CdHg2Zn3S6 [Cm] was studied in Stillinger-Weber (force field), where its shear modulus (Hill average) equals 31.34 GPa, its Young's modulus (Hill average) equals 83.62 GPa, its highest zone-centre vibration of the computed cell equals 449.3 cm⁻¹, its Poisson's ratio (Hill average) equals 0.334, its longitudinal speed of sound in a polycrystal equals 4.737 km/s and its transverse speed of sound in a polycrystal equals 2.365 km/s.
Within SevenNet-l3i5 (machine-learned potential), trigonal Rb2Au6P2IBr [P3m1, No. 156] (1 + 1 superlattice) is found to have a shear modulus (Hill average) of 5.43 GPa, a Young's modulus (Hill average) of 14.11 GPa, an elastic constant C11 of 22.73 GPa, an elastic constant C12 of 10.01 GPa, an elastic constant C13 of 7.09 GPa and an elastic constant C33 of 14.63 GPa.
orthorhombic InGaAlAs2Sb [Pmm2, No. 25] (1 + 1 superlattice) was studied in PET-OMat-S (machine-learned potential), where its shear modulus (Hill average) equals 28.92 GPa and its Young's modulus (Hill average) equals 73.17 GPa.
Within SevenNet-l3i5+D3(BJ) (machine-learned potential), monoclinic HfZrTiSnO8 [P2, No. 3] (1 + 1 superlattice) is found to have a shear modulus (Hill average) of 40.70 GPa, a Young's modulus (Hill average) of 113.3 GPa, a highest zone-centre vibration of the computed cell of 813.8 cm⁻¹, a Poisson's ratio (Hill average) of 0.392, a longitudinal speed of sound in a polycrystal of 6.298 km/s and a transverse speed of sound in a polycrystal of 2.658 km/s.
Within EAM (force field), monoclinic CoPtNi2 [P2/m, No. 10] is found to have a shear modulus (Hill average) of 65.42 GPa and a Young's modulus (Hill average) of 177.0 GPa.
monoclinic In4AsPSb2 [Pm, No. 6] (1 + 1 superlattice) was studied in SevenNet-0 (machine-learned potential), where its shear modulus (Hill average) equals 11.83 GPa, its Young's modulus (Hill average) equals 32.15 GPa, its Poisson's ratio (Hill average) equals 0.359, its Vickers hardness (empirical estimate) equals 1.786 GPa, its longitudinal speed of sound in a polycrystal equals 3.213 km/s and its transverse speed of sound in a polycrystal equals 1.506 km/s.
Within PET-OMAD-S (machine-learned potential), orthorhombic Au2CuPdIn3Sn [Pmm2, No. 25] (1 + 1 superlattice) is found to have a shear modulus (Hill average) of 13.16 GPa, a Young's modulus (Hill average) of 37.61 GPa and a highest zone-centre vibration of the computed cell of 177.2 cm⁻¹.
Within SevenNet-0 (machine-learned potential), tetragonal Fe2Rh2N [P4/mmm, No. 123] is found to have a shear modulus (Hill average) of 55.49 GPa, a Young's modulus (Hill average) of 155.1 GPa, an elastic constant C11 of 332.1 GPa, an elastic constant C12 of 226.8 GPa, an elastic constant C13 of 162.3 GPa and an elastic constant C33 of 520.8 GPa.
trigonal CoPtNi4Cu2 [P3m1, No. 156] (1 + 1 superlattice) was studied in EAM (force field), where its shear modulus (Hill average) equals 59.13 GPa, its Young's modulus (Hill average) equals 157.0 GPa, its elastic constant C11 equals 256.1 GPa, its elastic constant C12 equals 138.1 GPa, its elastic constant C13 equals 85.00 GPa and its elastic constant C33 equals 245.5 GPa.
Within SevenNet-0 (machine-learned potential), rhombohedral In2PSb [R3m, No. 160] is found to have a shear modulus (Hill average) of 11.82 GPa, a Young's modulus (Hill average) of 32.16 GPa, an elastic constant C11 of 54.32 GPa, an elastic constant C12 of 29.09 GPa, an elastic constant C13 of 28.93 GPa and an elastic constant C33 of 62.48 GPa.
tetragonal SrCaH4 [P4/mmm, No. 123] (1 + 1 superlattice) was studied in DFT (PBEsol) (remark: doubtful), where its shear modulus (Hill average) equals 28.39 GPa, its Young's modulus (Hill average) equals 69.11 GPa, its Poisson's ratio (Hill average) equals 0.217, its longitudinal speed of sound in a polycrystal equals 5.587 km/s, its transverse speed of sound in a polycrystal equals 3.358 km/s and its elastic Debye temperature equals 453.7 K.
Within DFT (PBEsol), tetragonal ThNCl (thorium nitride chloride) [P4/nmm, No. 129] is found to have a shear modulus (Hill average) of 46.73 GPa, a Young's modulus (Hill average) of 120.3 GPa, an elastic constant C11 of 188.3 GPa, an elastic constant C12 of 61.12 GPa, an elastic constant C13 of 63.53 GPa and an elastic constant C33 of 115.4 GPa.
Within MEAM (force field), MnNi6Co [Amm2] is found to have a shear modulus (Hill average) of 82.42 GPa, a Young's modulus (Hill average) of 215.5 GPa, a highest zone-centre vibration of the computed cell of 314.3 cm⁻¹, a Poisson's ratio (Hill average) of 0.307, a longitudinal speed of sound in a polycrystal of 5.834 km/s and a transverse speed of sound in a polycrystal of 3.077 km/s.
trigonal Hg2Zn2Se2TeS [P3m1, No. 156] (1 + 1 superlattice) was studied in DFT (PBEsol), where its shear modulus (Hill average) equals 18.06 GPa, its Young's modulus (Hill average) equals 48.76 GPa, its elastic constant C11 equals 75.36 GPa, its elastic constant C12 equals 42.54 GPa, its elastic constant C13 equals 37.78 GPa and its elastic constant C33 equals 102.2 GPa.
orthorhombic Nb2AsP [Pmm2, No. 25] (1 + 1 superlattice) was studied in MACE-MPA-0 (machine-learned potential), where its shear modulus (Hill average) equals 97.79 GPa, its Young's modulus (Hill average) equals 250.7 GPa, its Poisson's ratio (Hill average) equals 0.282, its longitudinal speed of sound in a polycrystal equals 6.628 km/s, its transverse speed of sound in a polycrystal equals 3.653 km/s and its elastic Debye temperature equals 475.8 K.